crystal; symmetry; system; functional; remark; result
BiLaO₄; P2/c, #13; -; DFT-r2SCAN; -; volume per atom 14.9 Å^3/atom
SnPbSrNa₂TeSe₃; R3m, #160; -; HSE06 with spin-orbit coupling; -; "Eg,dir − Eg (HSE06+SOC) 0.02 eV; decrease in the HSE06 bandgap on including SOC 0.37 eV"
rock-salt MnO; Fm-3m; (100) surface; the study of adsorption in HSE06+D4 (starting from r²SCAN's structures); -; "CO adsorption energy (HSE06+D4) -0.31 eV; H₂O adsorption energy (HSE06+D4) -0.54 eV; HSE06+D4 adsorption energy difference (CO minus H₂O) 0.23 eV"
CuMg2O3; P21/c; -; r²SCAN+U+rVV10; the magnetic order is undecided; "site magnetic moment (max.) 0.69 Bohr magnetons; magnetization 0.21 T; min(E_non-FM) − EFM 0.0 meV per magnetic atom"
Ti₄GeN₃; R3̄m, #166; -; DFT-r2SCAN; -; formation energy per atom -1.59 eV atom⁻¹
wolframite-type ScTaO4; P2/c; -; DFT-r2SCAN; -; "energy gain upon hole self-trapping 0.60 eV; self-trapped hole level depth 1.76 eV"
AgTiTaO5; C2/m; (100) surface; DFT-r2SCAN; -; γ_surf 0.58 J m-2
IrBH; Pmmm, #47; -; DFT-r2SCAN; -; magnetic moment 0.00 μ_B/atom
Mg₃Si₈O₁₉; C2/c, #15; -; DFT-r2SCAN; -; "ρ_calc 2.77 g/cm3; cohesive energy 6.22 eV atom⁻¹"
Nb₃N₅; Cmcm, #63; -; DFT-r2SCAN; -; "ρ_calc 5.64 g/cm3; ΔE vs. competing phases -12 meV/atom; cohesive energy 6.48 eV atom⁻¹"
AlGaSb₂; R3m, #160; -; DFT-HSE06; -; calculated band-gap energy 0.99 eV
LiFeO2; Pnma; ion: Li, by: vacancy, directions: 1; HSE06 (on a learned potential's structures, which DFT didn't relax again where its forces were small, with any size correction from that potential's own relaxations, and in HSE06's lattice); -; activation energy for lithium migration by the vacancy mechanism along the most favourable path, calculated with HSE06 0.56 eV
TaS₂; P6̄2c, #190; -; vdW-DF-cx; -; "energy barrier for interlayer sliding 0.19 meV Å⁻²; barrier height for layer gliding (at the higher-barrier gap where there are two) 0.19 meV Å⁻²"
CsTlTi2O5; Cm; -; DFT-HSE06; -; "calculated minimum direct energy gap 4.26 eV; calculated SOC-corrected band gap 4.02 eV; ρ_calc 5.33 g/cm3; ΔE vs. competing phases 26 meV/atom"
WTeO6; R-3; -; DFT-r2SCAN; -; "ρ_calc 6.98 g/cm3; ΔE vs. competing phases 19 meV/atom; cohesive energy 5.00 eV atom⁻¹"
HfAl₄CSe₆(110) surface; F4̄3m, #216; -; DFT-r2SCAN; -; ionization potential 5.97 eV
CoNi3P8; R-3; interstitial H; DFT-r2SCAN; in a cell of 12 atoms; "Eb of one added H atom -0.44 eV; lattice volume expansion due to a single hydrogen interstitial 2.8 Å^3"
CaSbAsO6; P312; -; r²SCAN+rVV10; -; "ρ_calc 5.00 g/cm3; ΔE vs. competing phases 17 meV/atom; cohesive energy 4.84 eV atom⁻¹"
MoInO₂; P2₁/m, #11; -; r²SCAN+rVV10; -; "ρ_calc 7.23 g/cm3; ΔE vs. competing phases 95 meV/atom; cohesive energy 5.11 eV atom⁻¹; density of states at the Fermi level 0.31 per eV per atom"
WTeSe(101̄5) surface; P6₃mc, #186; -; r²SCAN+rVV10; may be polar; γ_surf 0.76 J m-2
Ni₃BaO₇(0001) surface; R3̄, #148; slab: large; the study of adsorption in HSE06+D4 (starting from r²SCAN's structures); -; OH adsorption energy (HSE06+D4) 2.59 eV
Ir₉Co₅Mn₂; P6̄m2, #187; -; DFT-r2SCAN; -; magnetic moment 0.37 μ_B/atom
Co3Mn2O8; Imm2; -; r²SCAN+U; -; compression modulus 164 GPa
PaV44; I4/mmm; -; DFT-r2SCAN; -; calculated band-gap energy 0.00 eV